Simulation summary

With transition-state theory on optB88-vdW//r²SCAN+rVV10, we obtain for the reaction [C2H5O]* + MoO2Cl2 → Cl* + [C2H5O]MoO2Cl at a full inhibitor layer of ethanol (bound by EtOH → C2H5O* + ½ H2; 5.7 per nm²) on bare Ru(0001) (1.57 nm² cell, gas at 10 Pa) (remark: not checked against measurements; with estimated vibrations) a Arrhenius activation energy of desorption of the gaseous product (400 °C) of 0.96 eV and a log10 of the rate constant of desorption of the gaseous product in s⁻¹ (400 °C) of 11.4.

With r²SCAN+rVV10, we obtain for Pca2₁ HfO2 with 3.12% Mg on cation sites, compensated by vacancies on 1.56% of O sites ((001) film at +2% biaxial strain, one quasi-random Hf31MgO63 cell, single domain, axis 1 the long one and 3 along the polarization as counted from fluorite) (remark: not checked against measurements) an elastic constant C44 of 86 GPa, an elastic constant C55 of 70 GPa and an elastic constant C66 of 108 GPa.

Calculations on the reaction cyclo[C(CH2CH3)CH2CH2CHCH]* → EtCpH* + H* on Rh(111) (EtCpH: 1-ethylcyclopentadiene) with RPBE//rev-vdW-DF2 (remark: not checked against measurements) yield a reaction energy (each species adsorbed separately) of -0.27 eV.

Calculations on interstitial O in a-InGaZnO4 cooled at a rate of 270 K ps⁻¹ (at a site where it rests at charge 0 as a peroxide ion, with O bonded to Zn at 2.00 Å, In at 2.09 Å, and O bonded to In at 2.12 Å, Zn at 2.27 Å, Zn at 2.32 Å) with HSE06 (relaxed in HSE06) (remark: a learned potential made the glass; not checked against measurements, and a related check on crystals missed; one site in one model; includes a lasting rearrangement of the glass) yield an effective correlation energy U of 0.63 eV.

Calculations on boron incorporated on the aluminum sublattice next to a nitrogen vacancy in 2H-aluminum nitride (charge +3) with r2SCAN yield a Bader charge of N (mean over 3 atoms 2.0 Å from the defect's centre) of -2.34 e, a Bader charge of Al (one atom 2.8 Å from the defect's centre) of 2.40 e, a Bader charge of Al (mean over 2 atoms 3.0 Å from the defect's centre) of 2.33 e, a Bader charge of Al (mean over 2 atoms 3.1 Å from the defect's centre) of 2.40 e, a Bader charge of Al (one atom 3.2 Å from the defect's centre) of 2.37 e and a Bader charge of N (mean over 2 atoms 3.3 Å from the defect's centre) of -2.39 e.

With r²SCAN+rVV10//rev-vdW-DF2, we obtain for the dissociation of adsorbed HCO into adsorbed CO and H on Ir(211) (remark: the same calculation in rev-vdW-DF2 missed its lab check; the saddle is mainly another motion than the bond's breaking) an activation barrier from the adsorbed reactant of 0.57 eV.

With r²SCAN-D4//ωB97X-D3(BJ), we obtain for the gas-phase ion-pair formation e⁻ + ZrEt4 → ZrEt3⁺ (rearranged) + C2H5⁻ + e⁻ (remark: not checked against measurements) a thermochemical threshold energy at 0 K of 8.04 eV.

With r²SCAN+rVV10, we obtain for tetragonal Y:ZrO2 (space group P42/nmc) with 12.5% Y on the cation sublattice, 3.12% compensating vacancies on the O sublattice and sequential dopant filling of adjacent cation layers perpendicular to the polar phase's c axis (stress-free, Zr28Y4O62 cell) (remark: the tetragonal cell is distorted, and is tetragonal only on average; the cell is held, and may deform if free; the atoms moved further after the cell was relaxed, which leaves some stress) an effective polar phonon frequency of 252 cm-1.

With ωB97M-V/SMD//B3LYP-D4 with no outer waters, we obtain for the aqueous equilibrium [Hf(OH)2(H2O)6]²⁺ + C2H5NO2 ⇌ [Hf(C2H5NO2)(OH)2(H2O)3]²⁺ + 3 H2O (ligand, in any protonation state: glycinate) (remark: not checked against measurements, and ωB97M-V/SMD's mean absolute error on binding constants is 8.1 log units) a log10 of the equilibrium constant at 25 °C of 8.2 and a standard Gibbs energy of reaction at 25 °C of -47.0 kJ/mol.

With transition-state theory on r²SCAN+rVV10, we obtain for (cyclopentadienyl)tris(dimethylamido)hafnium adsorbed on a full inhibitor layer of methanesulfonic acid (bound by MeSO3H + OH* → CH3SO3* + H2O; 3.4 per nm²), less one molecule per cell, on amorphous SiO2 with 4.1 OH/nm² (1.45 nm² cell, gas at 10 Pa) (remark: not checked against measurements; one patch of a glass that a learned potential made; the slab has a lower form; with estimated vibrations) a log10 of the equilibrium fractional coverage by the intact molecule, ignoring reactions (250 °C) of -8.8.

With r²SCAN+rVV10 with spin–orbit coupling, we obtain for an adatom of In on free-standing monolayer 2H-MoS2 (remark: depends on the cell's size; a carrier spreads over the cell; such values missed their lab check) a transition level above valence band (+1/0) of 1.31 eV, a transition level below conduction band (+1/0) of 0.42 eV and a transition level relative to the vacuum level (+1/0) of -4.81 eV.

Calculations on aqueous Si–Br bond cleavage in SiH3-Br by H2O with the assistance of HF (3 further explicit waters, etchant at 1 mol/L, an alternative to the lowest path found, associative path) with LC-ωPBE-D3(BJ)/SMD//B3LYP-D4 (remark: this method missed its lab check) yield a Gibbs energy barrier at 25 °C (largest rise from the reactants or any minimum reached first) of 35.5 kJ/mol.

With B3LYP-D4/C-PCM with no outer waters, we obtain for the aqueous [TiF6]³⁻ ion (octahedral, doublet) a shortest bond length from Ti to F of 1.950 Å and a longest bond length from Ti to F of 2.035 Å.

With r2SCAN, we obtain for boron interstitial at the coincident-site interface joining RuAl(110) to the N-terminated TiN(111) face (one solute atom per 1.64 nm², matched at 13:21 surface cells, rotated by 11.3°, TiN strained by 1.7% and -1.2%) (remark: this method missed its lab check; an idealized interface, with no sites tried inside the TiN; the host has moments that may be an artifact) a Rice-Wang change in the work of separation per solute atom (negative if embrittling) (solute on the TiN fracture surface) of -1.95 eV and a change in the work of separation per area (solute on the TiN fracture surface) of -0.19 J/m².

Calculations on the gas-phase reaction SnMe3(OtBu) → SnMe3 + OtBu with ωB97M(2)//PBE0-D3(BJ) (remark: not checked against measurements) yield a bond dissociation enthalpy at 298 K of 356.8 kJ/mol.

With r²SCAN-D4//ωB97X-D3(BJ), we obtain for the gas-phase electron–HOI collision process yielding the IO⁺ fragment ion, a neutral H atom and 2 free electrons (remark: not checked against measurements) a thermochemical threshold energy at 0 K of 13.51 eV.

Calculations on a surface O atom (bonded to 2 Al, and to W of the adsorbate; 0.3 Å above the adsorbate-free surface's top heavy atom) beside reacted WF6 (split into F4W (on Al and O) and 2 × F (on Al)) on clean (0001) face of Al2O3 in the alpha phase (coverage 0.73 per nm²) with r²SCAN ΔSCF on r²SCAN+rVV10 geometries (remark: its lab check passed, but had no case like this; other products may be lower; less sure, as electrons probably drifted into a level that the hole pulls down) yield a core-level O 1s binding energy (from the vacuum level of the adsorbate-free surface, calibrated to one measured line) of 537.11 eV, a core-level O 1s binding-energy shift (relative to the substrate's own line) of 1.78 eV and a final-state (screening) part of the O 1s shift (relative to the substrate's own line) of -0.65 eV.

Calculations on silicon incorporated on the hafnium sublattice in HZO (Pc) (polar orthorhombic phase, Hf and Zr in alternate (001) planes, charge 0, C1 symmetry, local vibrational mode: the 2nd highest of 3) with PBEsol at r²SCAN's lattice (remark: its lab check passed, but had no case like this; the structure may be metastable in r2SCAN) yield a harmonic wavenumber of 899 cm-1.

With HSE06 on r²SCAN geometries, we obtain for a Zn atom (bonded to 5 O; 2.57 Å from the defect) at an O vacancy holding two H (charge +2; as one H on metal and a hydroxyl; the missing O was bonded to 2 In and 2 Ga; nearest metals Ga at 1.8 Å, Ga at 2.2 Å, In at 2.4 Å, In at 2.5 Å and Zn at 3.5 Å) in amorphous In-Ga-Zn oxide (In:Ga:Zn = 4:2:3) (remark: such values missed their lab check; a learned potential made the glass) a quadrupole coupling C_Q of ⁶⁷Zn of 22.1 MHz.

Calculations on N on O's site next to Si on In's site in bixbyite In2O3 (Ia-3) (charge +1, spin 1/2, on the In site with 6 O at a mean 2.19 Å, about C1 symmetry, nucleus: In with 1 N at 2.12 Å and 4 O at 2.17 to 2.22 Å, 2.12 Å from the atom with the most spin) with r²SCAN on HSE06 geometries (remark: this charge is never the stable one; the isotropic part lacks core polarization) yield an isotropic ¹¹⁵In hyperfine coupling a of -266 MHz and an axial ¹¹⁵In hyperfine coupling b (A∥ = a + 2b) of -3.97 MHz.

With LAK on r²SCAN geometries, we obtain for zinc-blende SiC (3C, F-43m) with 3.12% Ge substitution on the C sublattice (1.5×10²¹ dopants/cm³) (periodic array of neutral dopants, at the undoped r2SCAN lattice, no spin-orbit coupling) (remark: not checked against measurements; the valence band edge is ill-defined) a calculated mean energy of the impurity band in the gap (above the valence band edge) of 0.35 eV, a calculated bottom of the impurity band in the gap (above the valence band edge) of 0.18 eV, a calculated top of the impurity band in the gap (above the valence band edge) of 0.53 eV, a filling of the impurity band in the gap of 100 %, a share on Ge of the impurity band in the gap of 25 % and a share on Ge's neighbors of the impurity band in the gap of 17 %.

With HSE06, we obtain for Ta migration by the vacancy mechanism in monoclinic ZrO2 (P21/c) (path: the lowest for long-range travel along one line, on Zr's site, paired with a vacancy of Zr, charge -3) (remark: not checked against measurements) a migration barrier of 3.39 eV.

Calculations on HfCl4 adsorbed on a full inhibitor layer of aniline (bound by aniline + OH* → C6H6N* + H2O; 3.6 per nm²), less one molecule per cell, on wurtzite CoO(0001) with 5.7 bridging OH per nm² (a model of cobalt's native oxide) (1.40 nm² cell, gas at 10 Pa) with transition-state theory on HSE06-D3(BJ)//r²SCAN+rVV10 (remark: not checked against measurements; with estimated vibrations) yield a log10 of the equilibrium fractional coverage by the intact molecule, ignoring reactions (250 °C) of 0.0.

With detailed balance with unit sticking on r²SCAN+rVV10//rev-vdW-DF2, we obtain for SiFI3(ads) on TiSi2(021) (C49 structure, Si termination, a < c < b) (remark: the same calculation in rev-vdW-DF2 missed its lab check on binding energies; some starts fell apart, so it may be short-lived) a log10 of the desorption rate constant in s⁻¹ (200 °C) of 11.9, a log10 of the desorption rate constant in s⁻¹ (300 °C) of 12.8 and a log10 of the desorption rate constant in s⁻¹ (400 °C) of 13.4.

Calculations on the gas-phase electron–CoCl(OH) collision process yielding the Co(OH)⁺ fragment ion, a neutral Cl atom and 2 free electrons with B2GP-PLYP-D3(BJ)//ωB97X-D3(BJ) (remark: not checked against measurements) yield a thermochemical threshold energy at 0 K of 12.44 eV.

With r²SCAN+rVV10, we obtain for the etch step (*Si)2(*SiH)Si(NH2) + HF(g) + H2O(g) → (*Si)2(*SiH)SiF + H2O(g) + NH3(g) (HF replacing NH2, with H2O as the proton's relay) on Si(100)-(2×1), with one NH2 and one H on each dimer, and every NH2 on the same side of the row (1.18 nm² cell) (remark: its k-points omit Γ, so the gap may be too wide) a highest occupied level of the slab (before the step, relative to vacuum) of -4.54 eV, a lowest unoccupied level of the slab (before the step, relative to vacuum) of -3.02 eV, a highest occupied level of the slab (after the step, with any gaseous product gone, relative to vacuum) of -4.74 eV and a lowest unoccupied level of the slab (after the step, with any gaseous product gone, relative to vacuum) of -3.20 eV.

Calculations on the formation of AlCl2* and CH3CH(CH3)O* from Al(CH3CH(CH3)O)Cl2* on the Al-terminated γ-TiAl(110) slab with harmonic transition-state theory on rev-vdW-DF2 (remark: this method missed its lab check on barriers) yield a log10 of the forward rate constant in s⁻¹ (200 °C) of 4.4, a log10 of the forward rate constant in s⁻¹ (300 °C) of 6.0, a log10 of the forward rate constant in s⁻¹ (400 °C) of 7.0, a log10 of the backward rate constant in s⁻¹ (300 °C, per site at unit coverages) of 8.9 and a log10 of the reaction probability per collision from the gas (300 °C) of 0.0.

With PBE0-D3(BJ) on r²SCAN+rVV10 geometries, we obtain for the reaction Si-O + HCl → Si-Cl + H-O of one molecule with one Si-O bond in amorphous silicon oxycarbide with 9% C and no H (modelled as Si42C10O64) (lowest found in a search over such bonds) (remark: barely checked against measurements; the glass is a bond-switching model; probably about 0.2 eV too low, to judge by coupled cluster on molecules) a transition-state energy (relative to the free gas and the empty glass) of 0.13 eV.

With r²SCAN + dilute-defect thermodynamics, we obtain for calcium on the aluminum site in Al4Ca (I4/mmm) (the 4d Al site) (remark: not checked against measurements) an effective formation energy at low temperature (stoichiometric crystal) of 2.77 eV.

With rev-vdW-DF2, we obtain for the reaction cyclo[C(CH2CH3)(SiH2)CHCHCHCH]* → cyclo[C(CH2CH3)(SiH)CHCHCHCH]* + H* on Ni/Si-terminated NiSi(010) (axes b < a < c) (remark: not checked against measurements) a reaction energy (each species adsorbed separately) of -0.18 eV.

With transition-state theory on optB88-vdW//r²SCAN+rVV10, we obtain for the reaction O-H* + HfCl4 → O-HfCl3* + HCl at a full inhibitor layer of ethanol (bound by EtOH + OH* → C2H5O* + H2O; 5.9 per nm²), less one molecule per cell, on amorphous HfO2 with 6.7 OH/nm² (1.19 nm² cell, gas at 10 Pa) (remark: not checked against measurements; one patch of a glass that a learned potential made; with estimated vibrations) a log10 of the rate constant of the reaction from the adsorbed state in s⁻¹ (250 °C) of 1.6.

Calculations on the electron-induced dipolar dissociation of gaseous VO2Cl into O⁻ and VOCl⁺ with PBE0-D3(BJ)//ωB97X-D3(BJ) (remark: not checked against measurements) yield a thermochemical threshold energy at 0 K of 12.52 eV.